First-principles data

Compound; Case; Functional; Remark; Result
OH-covered amorphous SiO2 (4.1 nm⁻²); etch step (*O)2Si(OH)2 + H2O(g) + H2O(g) → (*O)Si(OH)3 + *OH + H2O(g) (H2O breaking the Si-O back bond, with a second H2O as the proton's relay), Si site with initial Si–O bond lengths of 1.60, 1.63, 1.64 and 1.64 Å, cell area 1.45 nm²; r²SCAN+rVV10; "this method missed its lab check on barriers; a higher saddle may lie on the way; one patch of a glass that a learned potential made; one site of one small amorphous model; the surface is metastable, as it has a lower form"; "energy barrier from the adsorbed state 1.09 eV; saddle-point energy relative to the separated reactants -0.23 eV"
H-terminated Si(001)-(2×1) under −1.5% in-plane strain; reaction H* + H* → H2(g) (recombinative desorption) at the two atoms of one dimer (Si-H and Si-H), 2.29 nm² slab cell; r²SCAN+rVV10; this method missed its lab check on barriers; "forward reaction barrier, Ea,fwd 2.69 eV; reverse activation energy from the adsorbed products 0.52 eV"